RbK2Cu3P2 (R-3m) was studied in r2SCAN, where its minimum Cu–P interatomic distance equals 2.23 Å, its minimum K–P interatomic distance equals 3.31 Å and its minimum Rb–K interatomic distance equals 3.63 Å.
InGa4Sn (P6/mmm, #191) was studied in r2SCAN, where its Ga–Ga nearest-neighbor distance equals 2.49 Å, its minimum Ga–Sn interatomic distance equals 3.24 Å and its minimum In–Ga interatomic distance equals 3.26 Å.
La5AgGa2 (I4/mcm, #140) was studied in r2SCAN, where its Ga–Ga nearest-neighbor distance equals 2.56 Å, its minimum La–Ga interatomic distance equals 3.18 Å and its minimum La–Ag interatomic distance equals 3.33 Å.
Tl2NiCo3F12 (C2/m, #12) was studied in r2SCAN+U, where its minimum Co–F interatomic distance equals 1.87 Å, its minimum Ni–F interatomic distance equals 1.98 Å and its minimum Tl–F interatomic distance equals 2.73 Å.
L12 ErPt3 was studied in r2SCAN, where its minimum Er–Pt interatomic distance equals 2.88 Å.
MnFe2Pd5 (Pbam, #55) was studied in r2SCAN, where its minimum Mn–Pd interatomic distance equals 2.61 Å and its minimum Fe–Pd interatomic distance equals 2.66 Å.
Within r2SCAN, Zr2PdCu3In2 (P-4m2, #115) is found to have a minimum Cu–In interatomic distance of 2.77 Å, a minimum Zr–Cu interatomic distance of 2.78 Å and a minimum Zr–Pd interatomic distance of 2.80 Å.
Within r2SCAN, Pb2GaSbS5 (Cmc21) is found to have a minimum Ga–S interatomic distance of 2.25 Å, a minimum Sb–S interatomic distance of 2.46 Å and a minimum Pb–S interatomic distance of 2.84 Å.